Simulation summary

PtRhGe2 (Pmc2_1, no. 26) was studied in DFT (r2SCAN), where its number of 4p electrons per germanium atom in filled states equals 2.6 and its band center ε_4p − EF of occupied Ge states equals -4.20 eV. Within DFT (r2SCAN), AlFe6Si5 (Immm, no. 71) is found to have a number of 3d electrons per iron atom in filled states of 7.2, a band center ε_3d − EF of occupied Fe states of -2.01 eV, a number of 3p electrons per aluminum atom in filled states of 2.2, a band center ε_3p − EF of occupied Al states of -5.31 eV, a number of 3p electrons per silicon atom in filled states of 2.8 and a band center ε_3p − EF of occupied Si states of -5.47 eV. Within r2SCAN+rVV10, HfLi2Br6 (P-31c, no. 163) is found to have a number of 5d electrons per hafnium atom in filled states of 2.5, a number of 4p electrons per bromine atom in filled states of 5.4 and an occupied Br 4p band center relative to the valence band maximum of -1.54 eV. In3Ir2Ba2 (C2/m, no. 12) was studied in DFT (r2SCAN), where its number of 5p electrons per barium atom in filled states equals 5.9, its band center ε_5p − EF of occupied Ba states equals -13.76 eV, its number of 5d electrons per iridium atom in filled states equals 8.4, its band center ε_5d − EF of occupied Ir states equals -2.03 eV, its number of 5s electrons per indium atom in filled states equals 1.3 and its band center ε_5s − EF of occupied In states equals -5.75 eV. Within DFT (r2SCAN), Al3RuLa (P6_3/mmc, no. 194) is found to have a number of 3p electrons per aluminum atom in filled states of 1.9 and a band center ε_3p − EF of occupied Al states of -2.81 eV. Ga3RhY4 (Pmm2, no. 25) was studied in DFT (r2SCAN), where its number of 4d electrons per yttrium atom in filled states equals 1.9, its band center ε_4d − EF of occupied Y states equals -1.74 eV, its number of 4d electrons per rhodium atom in filled states equals 8.4, its band center ε_4d − EF of occupied Rh states equals -2.47 eV, its number of 4s electrons per gallium atom in filled states equals 1.1 and its band center ε_4s − EF of occupied Ga states equals -6.39 eV. Ga2In6Mg (Immm, no. 71) was studied in DFT (r2SCAN), where its number of 4p electrons per gallium atom in filled states equals 1.9 and its band center ε_4p − EF of occupied Ga states equals -3.47 eV. GaZn8Cu6 (R-3, no. 148) was studied in DFT (r2SCAN), where its number of 4p electrons per gallium atom in filled states equals 3.1 and its band center ε_4p − EF of occupied Ga states equals -3.68 eV. Within DFT (r2SCAN), Na2SnP2O8 (P-3, no. 147) is found to have a number of 2p electrons per oxygen atom in filled states of 5.1 and an occupied O 2p band center relative to the valence band maximum of -2.51 eV. Al2PtLaGe (I4mm, no. 107) was studied in DFT (r2SCAN), where its number of 5d electrons per lanthanum atom in filled states equals 2.2, its band center ε_5d − EF of occupied La states equals -2.66 eV, its number of 4f electrons per lanthanum atom in filled states equals 0.2, its band center ε_4f − EF of occupied La states equals -1.91 eV, its number of 5d electrons per platinum atom in filled states equals 9.0 and its band center ε_5d − EF of occupied Pt states equals -4.24 eV. Within r2SCAN+rVV10, RbAg2BiBr6 (R3) is found to have a number of 4p electrons per rubidium atom in filled states of 6.0, an occupied Rb 4p band center relative to the valence band maximum of -10.23 eV, a number of 4d electrons per silver atom in filled states of 9.9, an occupied Ag 4d band center relative to the valence band maximum of -2.37 eV, a number of 6s electrons per bismuth atom in filled states of 2.0 and an occupied Bi 6s band center relative to the valence band maximum of -10.33 eV. Within DFT (r2SCAN), Ga7Cu4La3 (C2/m, no. 12) is found to have a number of 5d electrons per lanthanum atom in filled states of 2.3, a band center ε_5d − EF of occupied La states of -2.51 eV, a number of 4f electrons per lanthanum atom in filled states of 0.2, a band center ε_4f − EF of occupied La states of -1.70 eV, a number of 3d electrons per copper atom in filled states of 9.7 and a band center ε_3d − EF of occupied Cu states of -3.09 eV. Within DFT (r2SCAN), Y5P4O (I4) is found to have a number of 4d electrons per yttrium atom in filled states of 1.9, a band center ε_4d − EF of occupied Y states of -3.66 eV, a number of 3p electrons per phosphorus atom in filled states of 4.0, a band center ε_3p − EF of occupied P states of -3.08 eV, a number of 2p electrons per oxygen atom in filled states of 4.9 and a band center ε_2p − EF of occupied O states of -4.89 eV. FeTeSe (Pmn2_1, no. 31) was studied in DFT (r2SCAN), where its number of 3d electrons per iron atom in filled states equals 6.5, its band center ε_3d − EF of occupied Fe states equals -3.14 eV, its number of 5s electrons per tellurium atom in filled states equals 1.9, its band center ε_5s − EF of occupied Te states equals -11.73 eV, its number of 5p electrons per tellurium atom in filled states equals 4.3 and its band center ε_5p − EF of occupied Te states equals -3.55 eV. Within DFT (r2SCAN), Hf2Ni2InBi (I-42d) is found to have a number of 5d electrons per hafnium atom in filled states of 3.0, an occupied Hf 5d band center relative to the valence band maximum of -2.18 eV, a number of 3d electrons per nickel atom in filled states of 8.8, an occupied Ni 3d band center relative to the valence band maximum of -2.17 eV, a number of 5s electrons per indium atom in filled states of 1.2 and an occupied In 5s band center relative to the valence band maximum of -6.09 eV. Within DFT (r2SCAN), Cu6ZrY (Pmm2, no. 25) is found to have a number of 4d electrons per yttrium atom in filled states of 2.4, a band center ε_4d − EF of occupied Y states of -2.46 eV, a number of 4d electrons per zirconium atom in filled states of 3.4, a band center ε_4d − EF of occupied Zr states of -2.33 eV, a number of 3d electrons per copper atom in filled states of 9.7 and a band center ε_3d − EF of occupied Cu states of -3.20 eV.